DFT results

| Formula | Space group | System | Theory | Remark | Result | experiment |
|---|---|---|---|---|---|---|
| ZrSiC2 | P3m1 | neutral C vacancy (V_{C}) (next to 1 Si and 3 Zr), periodic cell with 32 atoms | DFT (r2SCAN) | - | computed largest energy gap near the Fermi level 0.595 eV; computed energy gap between occupied and unoccupied states 0.000 eV | - |
| In6Ga6P9Sb2As | Pm | - | PET-OMat-S (machine-learned potential) | - | arithmetic mean of the Voigt and Reuss shear moduli 33.23 GPa; E_Hill 83.79 GPa; maximum zone-centre phonon frequency ω_max of the modelled cell 336.9 cm⁻¹; formation energy referenced to the Pmm2 phases of In2Ga2P3As and In2Ga2P3Sb 2.690 meV/atom | - |
| MgCd2ZnTe4 | Cm | (0 1 0) facet, slab thickness = 11.5 Å | PW91 | - | IP 5.42 eV | - |
| InGaSSe | P3m1 | neutral Ga vacancy (V_{Ga}) (next to 1 Ga and 3 S), 32-atom simulation cell, with respect to the elemental phases | PET-OMat-S+D3(BJ) (machine-learned potential) | - | formation energy 2.76 eV | - |
| Ni3Zn3Ge2 | Pmm2 | Si substituting for Ge (site 1 of 2), 12.5% Si | vdW-DF2 | - | DOS within ~0.4 eV of EF 0.412 states/eV per atom | - |
| ordered Ta0.5Nb0.5Tc | - | (110) thin film, thickness: approx. 9 Å | rev-vdW-DF2 | - | DOS within ~0.2 eV of EF 0.812 states/eV per atom | - |
| ordered Si0.5Ge0.5 | R3m | (11-20) facet, 6.0 Å layer with hydrogen surface passivation | DFT (PBE) | - | surface formation energy with respect to the bulk and H2 molecules 0.230 J/m^2 | - |
| InAlPAs | R3m | (11-20) facet, slab thickness = 4.1 Å | WC | - | computed band gap 1.85 eV | - |
| 3R-MoSe2 | R3m | - | PBE+D3(BJ) | - | volume per atom 19.7 Å^3/atom | - |
| Cd4Zn2S3Se3 | P3m1 | I substituting for S (site 2 of 3), 1 in 9 | DFT (PBEsol) | - | substitution energy E_sub 1.27 eV | - |
| Sc5Al3N8 | Cmm2 | neutral Sc vacancy (site 3 of 4), 32-atom cell, from the pure elements | DFT (PBEsol) | - | formation energy 9.24 eV | - |
| hcp Re | - | neutral Re vacancy (V_{Re}), 36-atom simulation cell, with respect to the elemental phases | EAM (force field) | - | formation energy 3.49 eV | - |
| GeSi2N4 | Fd-3m | - | DFT (PBE) | - | computed band gap 3.22 eV | - |
| MnP-type PtSi | - | (0 0 1) facet, slab thickness = 8.9 Å | PET-OMAD-S (machine-learned potential) | - | E_surf 1.68 J/m^2 | - |
| Ag3Zn | - | (111) thin film, about 9 Å thick, with tin in place of the outermost silver | DFT (PBEsol) | doubtful | DOS within ~0.2 eV of EF 0.299 states/eV per atom | - |
| AlAs | - | - | GW (G₀W₀@PBEsol) | - | computed band gap 1.92 eV | band gap 2.15 eV (300 K) |
| Cd3CoSe3S | Amm2 | - | PET-OMat-S (machine-learned potential) | - | bulk modulus B 48 GPa | - |
| D019 Ti3Ga | P63/mmc | - | DFT (PBEsol) | - | computed energy gap between occupied and unoccupied states 0.000 eV | - |
| Sr2Ca2SiGe | Pmn2_1 | (1 0 0) facet, slab thickness = 9.8 Å | HSE06@PBE | - | computed band gap 0.59 eV | - |
| W3Ni | Pm-3m | - | PET-OMat-S (machine-learned potential) | - | volume per atom 14.9 Å^3/atom | - |
| ordered InP0.5Sb0.5 | R3m | (11-20) facet, slab thickness = 6.6 Å | PBEsol+D3(BJ) | - | E_vac − E_CBM 4.50 eV | - |
| Cd2Hg2ZnTe5 | R3m | - | DFT (LDA) | doubtful: it includes the strain energy of another functional's geometry | E_form -0.25 eV atom⁻¹ | - |
| HfZr7C6N2 | C2/m | - | DFT (PBEsol) | - | DOS within ~0.4 eV of EF 0.197 states/eV per atom; formation energy referenced to the C2/m phases of HfZr7N8 and HfZr7C8 -40.79 meV/atom | - |
| ThCd3 | P6_3/mmc | (0001) facet, slab thickness = 7.3 Å | r2SCAN+SOC | - | electron work function 3.65 eV | - |
| AgSn2 | Fm-3m | Ga at the Sn position (Ga_{Sn}), 1-in-16 replacement | DFT (r2SCAN) | - | substitution energy E_sub 0.06 eV | - |
| ZnAl2 | P-3m1 | Ni substituting for Zn, under -3% of biaxial strain in the (0001) plane ({111} on the underlying cubic axes), 1 in 9 | DFT (PBE) | doubtful | DOS within ~0.4 eV of EF 0.346 states/eV per atom | - |
| HfO2 | - | (001) film, about 8 Å thick, with W for the outermost Hf | RPBE | - | E_vac − E_CBM 3.36 eV | - |
| YSc5N6 | P-3m1 | - | DFT (LDA) | - | DOS within ~0.4 eV of EF 0.044 states/eV per atom | - |
| W2Co2BAs | Pmn2_1 | - | DFT (PBEsol) | - | a 3.422 Å; b 6.018 Å; unit-cell parameter c 6.775 Å; calculated density 13.60 g/cc; mean NN distance 2.241 Å; min. internuclear distance 2.147 Å | - |
| SnSi3Ge4 | P-4m2 | neutral Ge-on-Sn antisite, 32-atom cell, from the pure elements | DFT (r2SCAN) | - | formation energy -0.25 eV | - |
| Mo5B2Si | Fmmm | - | DFT (PBEsol) | - | DOS within ~0.4 eV of EF 0.621 states/eV per atom | - |
| SnGe2SeTe2 | P3m1 | S at the Se position (S_{Se}), 1-in-4 replacement | PW91 | - | computed largest energy gap near the Fermi level 0.341 eV; computed energy gap between occupied and unoccupied states 0.341 eV | - |